Computed values

1. BaAu2 (space group P6/mmm): r2SCAN formation energy from the elements -0.82 eV per atom
2. In$_{3}$AlN$_{3}$P (space group P3m1, No. 156): r2SCAN (remark: without LO-TO splitting) highest-frequency Γ mode without LO–TO splitting 696 cm^-1
3. Hf$_{2}$CoSn$_{3}$ (space group Cmmm, No. 65): PBEsol+SOC electronic density of states near the Fermi level (within about 0.2 eV) 0.855 states/eV per atom
4. Ba$_{2}$Zn (space group I4/mcm, No. 140): PET-MAD-S 1.6 (machine-learned potential) mean atomic volume 43.4 A^3/atom
5. SrPt$_{3}$Ga$_{2}$ (space group P6/mmm, No. 191): LDA mean atomic volume 17.7 A^3/atom
6. MgZn3Se2Te2 (space group P3m1), -2.4% biaxial strain in the (0001) plane: HSE06 calculated band gap 1.59 eV
7. NbAgCo3Ni (space group R3m), -0.75% biaxial strain in the (0001) plane: PBEsol+DMFT calculated band gap 0.00 eV
8. cubic SrTiO3 (space group Pm-3m), +3.38% shear strain between [110] and [001]: PBEsol+U ε$_{∞}$ (isotropic average) 5.638, n$_{avg}$ (long-wavelength limit, mean over directions) 2.374; vs experiment: unstrained SrTiO3 (Pm-3m): refractive index = 2.3977 (at 610 nm); unstrained SrTiO3 (perovskite, Pm-3m): electronic permittivity = 5.2
9. Mg5CdZn4Sn2 (space group I4/mmm), +2.4% biaxial strain in the (001) plane: HSE06 electronic density of states near the Fermi level (within about 0.4 eV) 0.317 states/eV per atom
10. CsMgAgO$_{2}$ (space group Cmme, No. 67): r²SCAN+D3(BJ) formation energy from the elements -1.60 eV per atom
11. Lu$_{3}$InGaN$_{5}$ (space group Imm2, No. 44): HSE06 mean atomic volume 12.5 A^3/atom
12. YInN$_{2}$ (space group I4$_{1}$/amd, No. 141): r2SCAN hole effective mass (harmonic mean over directions) 0.634 m₀, VRH shear modulus G 102.2 GPa, Young's modulus (Voigt–Reuss–Hill average) 255.7 GPa, C$_{11}$ 273.1 GPa, C$_{12}$ 91.20 GPa
13. Sr2Sc3InO8 (space group Cm), +0.75% biaxial strain in the (100) plane: HSE06 (remark: without LO-TO splitting) highest-frequency Γ mode without LO–TO splitting 654 cm^-1
14. CaMg$_{2}$P$_{2}$O$_{8}$ (space group P-3, No. 147): HSE06 calculated band gap 6.84 eV
15. Ru$_{6}$GeSi$_{2}$ (space group P-62m, No. 189), constrained to the Pd$_{6}$GeSi$_{2}$ lattice: PBEsol mean nearest-neighbour (NN) spacing 2.493 Å, average first-shell bond length around the Ru site 2.668 Å
16. In$_{2}$Ga$_{2}$AlAs$_{5}$ (space group R3m, No. 160): r²SCAN+SOC mean atomic volume 25.0 A^3/atom